First-principles data

Task: estimate the LDA result for monoclinic ZrO$_{2}$, space group P21/c, doped with scandium (6.25% of cation sites) and containing 1.56% compensating oxygen vacancies (clamped to the polar phase's (001) plane at +2% biaxial strain, in its own lowest orientation, one quasi-random Zr30Sc2O63 cell) (remark: not checked against measurements).
Answer: calculated energy band gap (counting any defect levels) 3.37 eV

Q: What does LDA give for (Ca, Ta) co-doped layered hexagonal AlN with 33.3% Ca and 16.7% Ta on the cation sites, layers held flat (stress-free, one quasi-random Al24Ca16Ta8N48 cell) (remark: the same calculation in HSE06 missed its lab check)?
A: The calculated energy band gap (counting any defect levels) is 1.40 eV.

Task: estimate the DD-PBE0 on r²SCAN+rVV10 geometries result for Nb/N co-doped CaTiO$_{3}$ perovskite (1 Nb replacing Ti and 1 N replacing O per 8 f.u.) (lowest arrangement found, stress-free, space group P1) (remark: not checked against measurements).
Answer: calculated energy band gap 3.43 eV

Task: estimate the r²SCAN+rVV10 result for monoclinic ZrO$_{2}$, space group P21/c, doped with magnesium (6.25% of cation sites) and containing 3.12% compensating oxygen vacancies (stress-free, one quasi-random Zr30Mg2O62 cell) (remark: not checked against measurements).
Answer: calculated energy band gap (counting any defect levels) 4.05 eV

Q: What does HSE06 on r²SCAN+rVV10 geometries give for Y-substituted polar orthorhombic ZrO$_{2}$ with Y on 6.25% of cation sites and 1.56% of the O sites vacant to compensate it ((001) film at -3% biaxial strain, one quasi-random Zr30Y2O63 cell) (remark: not checked against measurements)?
A: The calculated energy band gap (counting any defect levels) is 4.84 eV.

Task: estimate the r²SCAN+rVV10 result for Ca-substituted polar orthorhombic ZrO$_{2}$ with Ca on 3.12% of cation sites and 1.56% of the O sites vacant to compensate it ((111) film at -3% biaxial strain, one quasi-random Zr31CaO63 cell) (remark: not checked against measurements).
Answer: calculated energy band gap (counting any defect levels) 3.97 eV

Q: What does LDA give for polar orthorhombic (Pca21) ZrO$_{2}$ with Si on 6.25% of the cation sites (clamped to the polar phase's (001) plane at -3% biaxial strain, in its own lowest orientation, one quasi-random Zr30Si2O64 cell) (remark: not checked against measurements)?
A: The calculated energy band gap (counting any defect levels) is 3.71 eV.

Task: estimate the HSE06 on r²SCAN+rVV10 geometries result for sphalerite-type Al$_{0.75}$Sc$_{0.25}$N with Y occupying 16.7% of the cation sublattice (stress-free, one quasi-random Al28Sc12Y8N48 cell) (remark: this method missed its lab check).
Answer: calculated energy band gap (counting any defect levels) 3.70 eV

Task: estimate the r²SCAN result for Zn-doped wurtzite Al$_{0.75}$Sc$_{0.25}$N with 18.8% cation substitution and compensating N vacancies on 6.25% of N sites (stress-free, one quasi-random Al27Sc12Zn9N45 cell) (remark: the same calculation in HSE06 missed its lab check).
Answer: calculated energy band gap (counting any defect levels) 1.53 eV

Task: estimate the HSE result for wz-AlN:Be,Ge with 25% Be and 25% Ge as percentages of all cation sites (stress-free, one quasi-random Al24Be12Ge12N48 cell) (remark: this method missed its lab check).
Answer: calculated energy band gap (counting any defect levels) 4.14 eV

Q: What does DD-PBE0 on r²SCAN+rVV10 geometries give for TiO$_{2}$ in the rutile structure with La on 2 of the Ti sites and 1 O site left vacant in 8 formula units (lowest arrangement found, (110) film at 0% biaxial strain, space group P1) (remark: not checked against measurements; the rutile cell is partly reconstructed; for one orientation of the dopants)?
A: The calculated energy band gap is 4.54 eV.

Task: estimate the GGA-PBEsol result for polar orthorhombic (Pca21) HfO2 with Ti on 12.5% of the cation sites ((111) film at -2% biaxial strain, one quasi-random Hf28Ti4O64 cell) (remark: not checked against measurements).
Answer: calculated energy band gap (counting any defect levels) 3.01 eV